First-principles data

[r2SCAN + a Boltzmann size-effect model] Rh2Si in Pnma, No. 62, (111) single crystal, in-plane transport perpendicular to [1-10], fully diffuse surface scattering (p = 0) (remark: not checked against measurements; its bulk resistivity comes from a calculation that missed its lab check): thin-film resistivity at 295 K and 5 nm thickness = 57.3 μΩ cm, thin-film resistivity at 295 K and 10 nm thickness = 51.1 μΩ cm, thin-film resistivity at 295 K and 20 nm thickness = 48.1 μΩ cm
[RPBE + a Boltzmann size-effect model] D019 Ni3Sn, single-crystalline, specularity parameter p = 0, average over crystal orientations (remark: not checked against measurements; its bulk resistivity comes from a calculation that missed its lab check): thin-film resistivity at 295 K and 5 nm thickness = 32.8 μΩ cm, thin-film resistivity at 295 K and 10 nm thickness = 24.6 μΩ cm, thin-film resistivity at 295 K and 20 nm thickness = 20.1 μΩ cm, thin-film resistivity at 295 K and 50 nm thickness = 17.4 μΩ cm